[r2SCAN+rVV10] rhombohedral ordered SnTe0.5S0.5 (space group R-3m), (11-23) face (remark: perhaps lowered by a distortion): specific surface energy = 0.34 J/m2
[r2SCAN+rVV10] orthorhombic ZnAlSbSe (space group Pca2_1), (010) face: specific surface energy = 0.38 J/m2
[DFT-r2SCAN] hexagonal BaAgAs (space group P6_3/mmc), (10-12) face: specific surface energy = 0.64 J/m2
[DFT-r2SCAN] monoclinic K4CdAsP (space group P2_1/m), (10-2) face: specific surface energy = 0.25 J/m2
[DFT-r2SCAN] monoclinic Ca2ScOsO6 (space group P2_1/c), (10-1) face: specific surface energy = 1.57 J/m2
[DFT-r2SCAN] Cu3Co2Se4 (space group P-42m), (211) surface: specific surface energy = 0.36 J/m2
[DFT-r2SCAN] Ag2Th2N2TeSe (space group P4mm), (001) surface (remark: may be polar): specific surface energy = 1.39 J/m2
[r2SCAN+rVV10] InGaSnGe2Te (space group Pmma), (102) surface: specific surface energy = 0.76 J/m2
[DFT-r2SCAN] tetragonal TiFe4ZnSi2 (space group P4/mmm), (001) face: specific surface energy = 2.18 J/m2
[r2SCAN+rVV10] orthorhombic Li3GaBi2 (space group Ibam), (010) face: specific surface energy = 0.41 J/m2
[DFT-r2SCAN] YAlCO (space group P63mc), (20-21) surface (remark: may be polar): specific surface energy = 1.72 J/m2
[DFT-r2SCAN] ilmenite-type CuVO3 (space group R-3), (10-11) face: specific surface energy = 0.78 J/m2
[r2SCAN+rVV10] monoclinic Nb2VSe9 (space group P2_1/m), (10-2) face (remark: perhaps lowered by a distortion): specific surface energy = 0.28 J/m2
[DFT-r2SCAN] antiperovskite Ca3SnO, (100) face (remark: may be polar): specific surface energy = 1.08 J/m2
[DFT-r2SCAN] BePdW2O8 (space group P42/m), (101) surface (remark: may be polar): specific surface energy = 0.56 J/m2
[r2SCAN+rVV10] cubic Li6SbOF (space group F-43m), (111) face (remark: may be polar): specific surface energy = 0.49 J/m2
[DFT-PBEsol] hexagonal Zr3Ta2N4 (space group P6_3/mmc), (10-15) face: specific surface energy = 2.35 J/m2
[DFT-r2SCAN] tetragonal BaB2C2 (space group I4/mcm), (103) face: specific surface energy = 1.09 J/m2
[DFT-r2SCAN] SiO2 (space group I-42d), (110) surface: specific surface energy = 1.07 J/m2; vs expt.: SiO2 (amorphous): mean surface energy 0.27 J/m² (surface enthalpy)
[r2SCAN+rVV10] tetragonal ScCoPdIn (space group P4/nmm), (112) face: specific surface energy = 1.76 J/m2
[DFT-r2SCAN] orthorhombic LaCoGe2 (space group Cmcm), (131) face: specific surface energy = 1.08 J/m2
[r2SCAN+rVV10] tetragonal Hg3BeSe4 (space group I-42m), (102) face: specific surface energy = 0.37 J/m2
[DFT-r2SCAN] cubic Fe3Al (space group Pm-3n), (321) face: specific surface energy = 2.17 J/m2
[r2SCAN+rVV10] trigonal Sc4MnCo6Si (space group P-3m1), (0001) face: specific surface energy = 2.05 J/m2
[DFT-r2SCAN] cubic LaMo2Al20 (space group Fd-3m), (111) face: specific surface energy = 1.02 J/m2
[DFT-r2SCAN] KTlHfTiTe4 (space group P2/m), (001) surface: specific surface energy = 0.28 J/m2
[DFT-r2SCAN] LiH (space group F-43m), (211) surface: specific surface energy = 0.67 J/m2
[DFT-r2SCAN] AuGaSe2 (space group C2), (101) surface: specific surface energy = 0.24 J/m2
[DFT-r2SCAN] tetragonal RbNiO2 (space group I-42d), (101) face (remark: may be polar): specific surface energy = 0.67 J/m2
[DFT-r2SCAN] beta-Ag3VO4, (213) face (remark: perhaps lowered by a distortion): specific surface energy = 0.41 J/m2
[DFT-r2SCAN] monoclinic CaMnNbN3 (space group Cc), (100) face: specific surface energy = 0.99 J/m2
[DFT-r2SCAN] CrV2O7 (space group C2/c), (100) surface: specific surface energy = 0.64 J/m2